Calculated properties

With r2SCAN, we obtain for Al on the Hf site neighboring W on the Hf site in HfZrO4 [No. 7] (polar orthorhombic phase, Hf and Zr in alternate (001) planes, charge +1) (remark: such values missed their lab check, which had only other elements) a Zr 3d XPS binding energy shift from the pristine host (initial-state approximation, one atom 4.5 Å away from the defect center) of 0.01 eV and a Zr 3d XPS binding energy shift from the pristine host (initial-state approximation, one atom 5.0 Å away from the defect center) of 0.35 eV.

Calculations on La on the Zr site neighboring a missing O atom in monoclinic ZrO2 (charge -1, on the O site with 3 Zr at 2.05 to 2.16 Å) with r2SCAN (remark: such values missed their lab check, which had only other elements) yield a Zr 3d XPS binding energy shift from the pristine host (initial-state approximation, one atom 2.7 Å away from the defect center) of -0.86 eV, a Zr 3d XPS binding energy shift from the pristine host (initial-state approximation, one atom 2.8 Å away from the defect center) of -0.55 eV and a Zr 3d XPS binding energy shift from the pristine host (initial-state approximation, one atom 4.0 Å away from the defect center) of -0.27 eV.